compound & method & ΔE vs. initial structure [eV] \\
\hline
GaN: GaN with 1 C and 1 O added, and 1 N removed, in charge state +2, structure a098bd & PBEsol & 0.14 \\
HfO2: the (−111) surface of monoclinic HfO2 with 3 O and 2 H added, structure 8cf37c & PBEsol & -1.40 \\
Si: silicon with 4 H added, structure 3cc107 & PBEsol & -2.49 \\
ML MoS2 structure no. 127107 (atoms added: 2 O and 2 H, atoms removed: 2 S) & PBEsol & -3.01 \\
SiC: 4H-SiC with 1 B and 1 N added, and 1 C removed, structure 94beb5 & r²SCAN & -3.13 \\
Ru: the Ru(0001) surface with 1 C, 2 N and 2 H added, structure 787f91 & r²SCAN & -3.91 \\
MgO: MgO with 1 C, 1 O and 3 H added, and 1 Mg removed, in charge state +1, structure 5744d7 & PBEsol & 0.52 \\
Al2O3: the α-Al2O3(0001) surface with 2 Al and 2 F added, and 1 O removed, structure 4576d5 & r²SCAN & -0.17 \\
SiO2: α-quartz with 2 B and 3 O added, in charge state −2, structure 564f77 & r²SCAN & -1.49 \\
InAs: the InAs(110) surface with 1 O and 1 Si added, structure 31df2a & PBEsol & 0.58 \\
InSe: monolayer InSe with 3 S added and 1 Se removed, structure aab9be & PBEsol & 0.30 \\
TiN: the TiN(001) surface with 1 N, 1 Si and 1 Ti added, structure b785c9 & PBEsol & -0.24 \\
ZrO2: monoclinic ZrO2 with 1 C, 1 N and 1 H added, and 1 O removed, structure adda6c & r²SCAN & -1.01 \\
InP: InP with 1 Si and 2 H added, and 2 In removed, structure fc014e & PBEsol & -1.47 \\